Calculated properties

| Crystal | Space group | System | Theory | Remark | Result |
|---|---|---|---|---|---|
| ordered Hf₀.₅Zr₀.₅NBr | - | two-dimensional structure, uniaxial strain ε_yy = +3%, y in-plane and ⊥ shortest lattice vector | LDA | - | E_vac − E_VBM 6.44 eV |
| Nb₄CP₃ | Pmmm, No. 47 | under 5 GPa | PW91 | - | calculated band-gap energy 0.00 eV |
| ordered Ge₀.₈₇₅Si₀.₁₂₅ | P3m1, No. 156 | +3% equibiaxial strain in (0001) | PBEsol | - | E_strain 19.67 meV/atom; average in-plane normal stress (+ tensile, − compressive) 4.473 GPa |
| NbMnCoAl | F4̄3m, No. 216 | -1.5% biaxial strain parallel to (001), zero out-of-plane strain | PW91 | without LO-TO splitting | top zone-centre optical mode 341 cm^-1 |
| In₂TeN | R3̄m, No. 166 | - | SevenNet-0 (machine-learned potential) | without LO-TO splitting | top zone-centre optical mode 121 cm^-1 |
| Ge₃Si₂C | Cm, No. 8 | - | PET-OMAD-S (machine-learned potential) | - | bulk modulus 79 GPa |
| Na₄MgFe₃F₁₂ | Im3̄m, No. 229 | - | PBE+U | - | magnetic moment per atom 0.60 μ_B/atom |
| ordered In₀.₄Ga₀.₄Al₀.₂N | C222₁, No. 20 | under uniaxial strain of +1% in the [010] direction | PBE | - | cell parameter a 4.683 Å; b-axis length 23.98 Å; c-axis length 4.683 Å; density 5.888 g/cm^3; average nearest-neighbour interatomic distance 2.008 Å; smallest first-neighbour distance of nitrogen 1.922 Å |